Formula & Symmetry & System & Theory & Remark & Result & lab value \\
\hline
HfTaZr & P3m1 & - & vdW-DF3-opt2 & - & density of states within about 0.2 eV of the Fermi level 1.325 states/eV per atom; mean Fermi velocity 2.789 10⁵ m/s & - \\
VMo₄Sn & Cmmm & P = 6 GPa & r2SCAN & - & longest distance from Mo to its first shell of neighbours 3.250 Å; change in volume -2.490 % & - \\
CrPt₃As₂ & Ibam & - & PBEsol & not the ground state & calculated band gap 0.00 eV & - \\
BaGeV2O8 & P-3m1 & - & r2SCAN & doubtful & mean electron effective mass 2.27 m_e & - \\
MnPb₃O₈ & R3̄m & - & LDA+U & - & net magnetic moment 0.25 μB/atom & - \\
ordered Cd₀.₂₅Hg₀.₅Zn₀.₂₅Te & P4̄m2 & - & HSE06 & - & calculated band gap 0.75 eV & - \\
MgGaF5 & C2/c & - & r2SCAN & - & formation energy -3.26 eV/atom & - \\
AgCu₂Cl₄ & P4̄2m & - & GFN1-xTB (tight binding) & - & elastic constant C44 5.41 GPa; Poisson's ratio (Hill average) 0.378; longitudinal speed of sound in a polycrystal 2.815 km/s; transverse speed of sound in a polycrystal 1.246 km/s; elastic Debye temperature 141.2 K & - \\
pyrite-type GeN₂ & Pa3̄ & -3% uniaxial strain parallel to [111] & TASK & doubtful & hole mass (harmonic mean over directions) 0.480 m_e & - \\
ordered LaAl₀.₅In₀.₅O₃ & R3̄ & lattice fixed to that of La₂ScAlO₆ & r2SCAN & - & onset of strong absorption (10 per μm) 5.422 eV; reflectance at 589 nm 12.92 %; refractive index at 589 nm 2.122; extinction coefficient at 589 nm 0.000; refractive index at 193 nm 2.631; extinction coefficient at 193 nm 0.925 & - \\
NiSiP₂ & Ima2 & - & PBEsol & - & formation energy -0.26 eV/atom & - \\
La₃Pd₄Hg₄ & Immm & - & PBEsol & - & elastic Debye temperature 158.7 K & - \\
Sb2O3 & P63mc & at 12 GPa & HSE06 & - & lattice constant a 7.213 Å; lattice constant c 5.542 Å; density 7.754 g/cm³; mean distance to the nearest neighbour 2.055 Å; shortest distance from Sb to its first shell of neighbours 1.975 Å; longest distance from Sb to its first shell of neighbours 2.167 Å & Sb2O3 (valentinite, Pccn) at ambient pressure: density 5.829 g/cm³ (298 K, X-ray cell volume) \\
BaPbMnO₄ & I4mm & - & HSE06 & doubtful: the result may have an error that comes from the set-up or the analysis & largest spin moment on one atom 2.674 μB & - \\
Ta4Rh & I4/m & - & HSEsol & - & calculated band gap 0.00 eV & - \\
ordered Ge₁.₅Si₁.₅C & Pm & (001)-plane biaxial strain: +1% & r2SCAN & - & longest distance from C to its first shell of neighbours 1.580 Å; strain normal to the (001) plane -0.699 % & - \\